DFT results

formula; space group; system; functional; remark; result
alpha-Bi2SeO5; Aem2; uniaxial strain ε = +0.8% along [001]; PBEsol+D3(BJ); -; calculated minimum direct energy gap 2.964 eV
MgYIr2Ga2; P-3m1; biaxially strained by +2% in the (0001) plane, cell otherwise fixed; DFT (r2SCAN); -; lowest optical phonon frequency at Γ (imaginary shown as negative) 60.94 cm^-1
Sc3HfSn2N2; P3m1; -; optB88-vdW; doubtful: it includes the strain energy of another functional's geometry; formation energy per atom -1.46 eV per atom
Mg3Ir2RuIn3; P-62m; -; DFT (r2SCAN); -; mean atomic volume 17.5 Å³ per atom
Zn6Se5Te; P3m1; -; DFT-PBEsol; -; "lowest optical phonon frequency at Γ (imaginary shown as negative) 29.34 cm^-1; average lattice thermal conductivity at room temperature 10.62 W/m-K; lattice thermal conductivity perpendicular to the c axis at room temperature 11.63 W/m-K; isotopically pure lattice thermal conductivity κ_pure at room temperature, averaged over x, y and z 11.06 W/m-K"
HfPtSSe3; P3m1; (0001) in-plane biaxial strain of +4.5%; rVV10; -; "E_strained − E_unstrained 40.32 meV atom⁻¹; average of the two in-plane principal stresses (tension taken as positive) 5.824 GPa"
LaYCu2O4; P-3m1; -; LDA+U; doubtful; directional harmonic mean hole mass ⟨1/m_h*⟩⁻¹ 1.862 mₑ
K2Pd3Se4; Fmmm; -; hybrid DFT (HSE06); -; "calculated density 4.955 g/cm³; mean distance to the closest neighbouring atom 2.711 angstrom; unit cell dimension a 6.437 angstrom; lattice constant b 10.98 angstrom; length of lattice vector c 13.53 angstrom; mean bond length between the K site and its 17 nearest neighbours 3.804 angstrom"
ordered Hf0.75Zr0.25C; Pmmm; -; DFT (r2SCAN); -; formation energy per atom -1.15 eV per atom
KBaHgAs; F-43m; -; DFT-PBEsol; -; formation energy per atom -0.61 eV per atom
Ag2Au; Immm; -; hybrid DFT (HSE06); -; "D(E) averaged from about 0.2 eV below to about 0.2 eV above E_F 0.235 states/eV per atom; Fermi velocity averaged over the Fermi surface 12.80 10⁵ m/s"
Ca3Ag2Zn2P4; P-3m1; -; PET-OMat-S (machine-learned potential); -; "arithmetic mean of the Voigt and Reuss shear moduli 36.49 GPa; aggregate Young's modulus Y (VRH) 92.06 GPa; elastic constant C11 134.7 GPa; elastic constant C12 56.73 GPa; elastic constant C13 30.30 GPa; elastic constant C33 92.67 GPa"